Simulation summary

[PET-OMAD-S (machine-learned potential)] MgHgSeTe (R3m): wavenumber of the lowest-lying optical phonon at the Brillouin zone centre (negative if imaginary) = 20.78 cm^-1
[GGA-PBEsol] Sc₂GeTe (P6₃/mmc), +2.4% uniaxial strain along [11-20]: wavenumber of the lowest-lying optical phonon at the Brillouin zone centre (negative if imaginary) = 77.78 cm^-1